Simulation summary

Within DFT (r2SCAN), the (031) surface of CoBO3 in Ama2 is found to have a γ_surf of 0.91 J m-2.
Within DFT (r2SCAN), the (100) surface of γ-magnesium silver antimonide is found to have a γ_surf of 0.65 J m-2.
Within DFT (r2SCAN), CoAl(BO3)2 in R-3 is found to have a ΔH_f of -2.42 eV atom⁻¹.
The (100) surface of Cs2NaFeF6 in Fm-3m was studied in DFT (r2SCAN), where its γ_surf equals 0.43 J m-2.
Within DFT (r2SCAN), Mg5SiO4 in R-3m is found to have a calculated density of 3.27 g/cm^3, an energy relative to competing phases of 104 meV per atom, an E_coh of 4.76 eV atom⁻¹ and a density of states at the Fermi level of 0.05 per eV per atom.
Within rev-vdW-DF2, SbPo2Te2 in R-3m is found to have a calculated density of 7.77 g/cm^3 and a density of states at the Fermi level of 0.65 per eV per atom.
MnAl6C4 in P-3m1 was studied in DFT (r2SCAN), where its bulk modulus B equals 132 GPa.
Be2Al2O5 in C2221 was studied in DFT (r2SCAN), where its bulk modulus B equals 215 GPa.